Simulation summary

When an amorphous Ti0.33(Si,Ge)0.67 contact on Si0.5Ge0.5 (sample 3) with the Ge atom at site 3 of layer 1 (coordinated to 2 Ti, 1 Ge and 2 Si) replaced by Ga is calculated with r2SCAN (VASP, relaxed), the segregation energy from the bulk is -0.46 eV, the shift of the electron barrier is 0.291 eV and the volume added by the dopant is 0.323 Å³.
We ran PET-MAD (a learned potential) on H hopping along O-Al(for Si⁴⁺)-S(for O) in amorphous SiO2, model A (around 12: Si-O-Si 123° and 154°) and found that its energy change in the hop is 0.191 eV and its migration barrier is 0.792 eV.
We ran HSE06 (CP2K, on relaxed structures) on oxygen migration along the O–Si⁴⁺–O path in a-SiO2 (model D, site 40, Si–O–Si angles 123° and 128°) and found that its energy change in the hop is 1.31 eV and its migration barrier is 2.71 eV.
We ran a tunnelling model on r2SCAN (our DFT code, unrelaxed) on indium incorporated in the film on the Si site surrounded by 4 Ti and 3 Si atoms (site 10) in wide sample 10 of silicon contacted with amorphous Ti0.50Si0.50 and found that its log10 of the contact resistivity in Ω cm² is -8.94.